First-principles data

| crystal | space group | case | method | remark | result |
|---|---|---|---|---|---|
| Mg2Rh5ZnB2 | P4/mbm | Cd dopant on a Mg site, 1 in 8 | DFT (PBEsol) | - | density of states within about 0.4 eV of the Fermi energy 0.346 states/eV per atom |
| Pb2CdS3 | Imm2 | - | DFT (r2SCAN) | - | cell volume per atom 25.5 A^3/atom |
| RuCuAl3 | I4mm | Co dopant on a Ru site, 1 in 5 | DFT (PBEsol) | - | energy of substitution 0.83 eV |
| ScAlCl6 | R3 | - | DFT (LDA) | doubtful: it includes the strain energy of another functional's geometry | E_form -2.06 eV atom⁻¹ |
| Pd2Au5Ag2 | - | (001) film, about 8 Å thick (on the ordered crystal's own axes), with Zn for the outermost Au | DFT (PBEsol) | - | workfunction 4.17 eV |
| Sr2TiTaO6 | Fm-3m | neutral Ti-on-Ta antisite defect, 40-atom cell | hybrid DFT (HSE06) | - | density of states within about 0.4 eV of the Fermi energy 0.169 states/eV per atom |
| ZrTi5 | P-62m | (10-10) facet, 13.3 Å film | BEEF-vdW | doubtful: it includes the strain energy of another functional's geometry | surface energy per unit area 2.06 J/m2 |
| Ca2CdSbBr3 | P4/mmm | - | SevenNet-0 (machine-learned potential) | - | bulk elastic modulus 32 GPa |
| Cs2SiH2F4 | C2/m | (010) facet, 8.8 Å film | hybrid DFT (HSE06) | - | calculated minimum direct band gap 5.083 eV |
| Sr2CuGe2 | C2/m | - | hybrid DFT (HSE06) | - | density of states within about 0.2 eV of the Fermi energy 0.390 states/eV per atom |
| CaB2GeO6 | R-3 | Bi dopant on a Ge site, 1 in 4 | optB86b-vdW | doubtful: it includes the strain energy of another functional's geometry | energy of substitution 2.99 eV |
| Zr2VTe4 | C2/m | - | DFT (r2SCAN) | - | cell volume per atom 26.7 A^3/atom |